Simulation summary

crystal, symmetry, theory, longitudinal wave velocity of the polycrystalline aggregate [km s⁻¹], vt (polycrystal) [km s⁻¹], Debye characteristic temperature from elastic data [K]
CoIr4Zn, P4/mmm, DFT (PBEsol), 5.109, 2.827, 395.1